Computed values

At the HSE06 level, Mg3CdSSeTe2 (Cm, no. 8) (under 3 GPa pressure) shows a calculated lowest direct band-gap energy E_dir of 2.504 eV. According to HSE06, YSH (P63/mmc, no. 194) (biaxial ε∥ = -1%, (11-20) plane) has a calculated lowest direct band-gap energy E_dir of 2.791 eV, a strain energy Es of 2.072 meV/atom and a mean in-plane stress σ∥ (positive = tensile) of -2.249 GPa. According to r2SCAN, Y2TeSeF2 (C2/m) (+1% biaxial strain in the (010) plane) has a calculated lowest direct band-gap energy E_dir of 1.204 eV. At the CAM-B3LYP level, Sc2CuAgSn2S6 (Cm) shows a calculated lowest direct band-gap energy E_dir of 4.670 eV. According to HSE06, Al4BAs5 (R3m) (on the lattice of Al4BP5) has a calculated lowest direct band-gap energy E_dir of 1.505 eV. At the r²SCAN+rVV10 level, ZrTiHfS6 (Cm, no. 8) shows a calculated lowest direct band-gap energy E_dir of 0.739 eV. According to HSE06, Cs2RbAlF6 (R-3, no. 148) (keeping the Cs2RbRhF6 lattice) has a calculated lowest direct band-gap energy E_dir of 8.531 eV. At the M06-SX level, Rb2HgGeSe4 (I-42m, no. 121) (biaxial ε∥ = -0.5%, (100) plane) shows a calculated lowest direct band-gap energy E_dir of 2.942 eV.